Simulation summary

r2SCAN+rVV10 gives a wurtzite-type Al0.75Y0.25N(0001) capacitor with Ta-terminated TaN(111) electrodes at zero bias (monodomain film with 8 cation planes and abrupt contacts, minority cation ordered in zigzag chains, mismatch taken up by straining the rocksalt TaN, contact at the head end of P) (remark: not checked against measurements; the electrode is strained by up to 7.8%; an electrode reconstructed) a number of contacts per unit area between film Al and electrode Ta atoms of 24.2 per nm², a shortest Al(film)–Ta(electrode) distance of 3.01 Å, a mean contact distance d(Al_film–Ta_electrode) of 3.16 Å, a number of contacts per unit area between film Y and electrode Ta atoms of 8.1 per nm², a shortest Y(film)–Ta(electrode) distance of 3.43 Å and a mean contact distance d(Y_film–Ta_electrode) of 3.43 Å.